Calculated properties

crystal & system & functional & remark & log10 of the reverse rate constant in s⁻¹ (250 °C) \\
\hline
bare (110) face of tungsten & reaction Hf(NMe2)4 → C8H23HfN4* + H* (by C-H scission; Hf(NMe2)4 = tetrakis(dimethylamido)hafnium) at a full inhibitor layer of isopropanol (bound by iPrOH → C3H7O* + ½ H2; 4.0 per nm²), cell footprint 1.48 nm², gas pressure set to 10 Pa & transition-state theory on optB88-vdW//r²SCAN+rVV10 & not checked against measurements; other bonds change too; with estimated vibrations & 0.8 \\